ωB97X-D3(BJ) gives an intermediate of the gas-phase silylation IrCl3 + SiH2Cl2 → Ir(SiHCl2)Cl2 + HCl (triplet, whose only reacting bonds are the old Ir-Cl and the new Ir-Si) a length of the Ir–Cl bond that is cleaved in the reaction of 2.24 angstrom, a Mayer bond order (MBO) of the Ir–Cl bond cleaved during the reaction of 1.00, a length of the H–Si bond that is cleaved in the reaction of 2.14 angstrom, a Mayer bond order (MBO) of the H–Si bond cleaved during the reaction of 0.17, a d(Ir–Si) for the bond formed by the reaction of 2.35 angstrom and a Mayer bond order of the Ir–Si bond formed in the reaction of 0.83.